First-principles data

HfGa4 [I4/mmm] / PBE / bulk modulus B0: 85 GPa
samarium(III) nitride [Fm-3m, #225] / r2SCAN+rVV10 / bulk modulus B0: 161 GPa
rhombohedral neodymium aluminum oxide / PBE / bulk modulus B0: 185 GPa
BaZn4SiAs2 [P4/mmm, #123] / r²SCAN / bulk modulus B0: 61 GPa
RuBe3 [P63/mmc, #194] / PBE / bulk modulus B0: 168 GPa
U2FeOs [P213, #198] / r²SCAN / bulk modulus B0: 149 GPa
CsReN2S [Pbcm, #57] / r²SCAN / bulk modulus B0: 16 GPa
EuPtCd2Ge [I4mm, #107] / r²SCAN / bulk modulus B0: 74 GPa
lithium aluminium oxide [C2/m, #12] / r²SCAN / bulk modulus B0: 172 GPa
K2TiN2 [Ibam, #72], spin-paired calculation / r2SCAN+rVV10 / bulk modulus B0: 55 GPa
TiWC2 [R-3m, #166] / PBE / bulk modulus B0: 310 GPa
AuMo2S4Br [Pmc21, #26] / r2SCAN+rVV10 / bulk modulus B0: 40 GPa